Computed values

r2SCAN+rVV10 with HSE06 band edges gives the point defect V(Se) in BaGa2Se4 (Cccm) (Wyckoff position 8l (0.24, 0.91, 0)) a charge-state transition level (1−/2−) referenced to the VBM of 2.74 eV and a charge-state transition level (1−/2−) under the CBM of 0.07 eV.
r2SCAN+rVV10 with HSE06 band edges gives Se on Ge's site in Sr2GeSe4 (Ama2) (in the growth that favours it most) a defect formation energy ΔH_D,q (q = +2, E_F = E_V) of 0.13 eV, a defect formation energy ΔH_D,q (q = +1, E_F = E_V) of 0.96 eV, a defect formation energy ΔH_D,q (q = 0, E_F = E_V) of 1.87 eV, a defect formation energy ΔH_D,q (q = -1, E_F = E_V) of 3.69 eV and a defect formation energy ΔH_D,q (q = -2, E_F = E_V) of 5.55 eV.
r2SCAN with HSE06 band edges predicts that the point defect P(Si) in orthorhombic bismuth metasilicate (Cmc2_1) (at the chemical potential limit most favorable to the defect) has a ΔH_f (E_F = E_VBM + E_g/2) of 0.26 eV.
DFT-HSE06 predicts that the point defect O(i) in CsTaB2O6 (Pmn2_1) has a charge-state transition level (2+/1+) referenced to the VBM of 0.46 eV, a charge-state transition level (2+/1+) under the CBM of 4.48 eV, a charge-state transition level (1+/0) referenced to the VBM of 1.47 eV, a charge-state transition level (1+/0) under the CBM of 3.46 eV, a charge-state transition level (0/2−) referenced to the VBM of 2.17 eV and a charge-state transition level (0/2−) under the CBM of 2.77 eV.